Simulation summary

DFT-LDA predicts that trigonal In5GaP6 (#156) has an average electron effective mass of 0.09 m_e. DFT (PBE) predicts that trigonal LaLuO3 (#156) has an enthalpy of formation of -3.4 eV per atom. DFT (PBEsol) predicts that tetragonal Y6GaAlC2 (#123) has an enthalpy of formation of -0.5 eV per atom. DFT (PBEsol) gives orthorhombic Nb3ZrO8 (#25) (remark: doubtful) an electronic density of states near the Fermi level (within about 0.4 eV) of 0.743 states/eV per atom.